gaseous Zn(EtCp), name: (ethylcyclopentadienyl)zinc
functional: binary-encounter-Bethe (BEB) theory on Hartree-Fock orbitals with an ωB97M-V threshold
remark: not checked against measurements
total electron-impact ionization cross section Q_ion(50 eV): 17.9 Å²
total electron-impact ionization cross section Q_ion(70 eV): 18.8 Å²
total electron-impact ionization cross section Q_ion(100 eV): 18.3 Å²
total electron-impact ionization cross section Q_ion(200 eV): 14.7 Å²
total electron-impact ionization cross section Q_ion(500 eV): 8.91 Å²
total electron-impact ionization cross section Q_ion(1000 eV): 5.51 Å²

tetragonal NiZn, structure optimized with r2SCAN
functional: PBEsol + Boltzmann transport with a constant mean free path
remark: not checked against measurements
three-axis-averaged transverse orbital Δρ/ρ(0) at Bℓ = 100 T nm (ℓ the mean free path): 0.47 %
three-axis-averaged transverse orbital Δρ/ρ(0) at Bℓ = 1000 T nm (ℓ the mean free path): 16 %
longitudinal orbital MR (three-axis average, field × mean free path = 100 T nm): 0.087 %
longitudinal orbital MR (three-axis average, field × mean free path = 1000 T nm): 2.1 %

reaction Ir(CH3CH(CH2)CH3)F5* → Ir(CH3C(CH2)CH3)F5* + H* on Al/Ir-terminated IrAl(110)
functional: RPBE//rev-vdW-DF2
remark: a bond is so stretched that an adsorbate may be little more than its pieces
intrinsic activation energy of the surface step, from the adsorbed reactant: 0.72 eV

clean W(110) surface, inhibitor layer of acetone (bound by acetone → C3H5O* + ½ H2), lateral cell area: 1.48 nm²
functional: optB88-vdW//r²SCAN+rVV10
remark: r2SCAN+rVV10 missed its lab check on layers' densities and losses
incremental reaction energy per molecule from 0 to 0.7 molecules per nm²: -1.78 eV
incremental reaction energy per molecule from 0.7 to 1.3 molecules per nm²: -1.77 eV
incremental reaction energy per molecule from 1.3 to 2 molecules per nm²: -1.90 eV
incremental reaction energy per molecule from 2 to 2.7 molecules per nm²: -2.04 eV
incremental reaction energy per molecule from 2.7 to 4 molecules per nm²: -1.00 eV
incremental reaction energy per molecule from 4 to 4.7 molecules per nm²: -0.90 eV